Simulation summary

isolated Hf(ads) at step B (triangular microfacet) of Au(111) by r2SCAN+rVV10 (remark: this method missed its lab check on metal adatoms; one such structure, met by chance) => atomic adsorption energy with respect to the isolated atom, once incorporated into or reconstructing the surface -8.308 eV
isolated Zr adatom on clean anatase TiO2(101) by r2SCAN+rVV10 (remark: this method missed its lab check on metal adatoms; one such structure, met by chance) => atomic adsorption energy with respect to the isolated atom, once incorporated into or reconstructing the surface -7.691 eV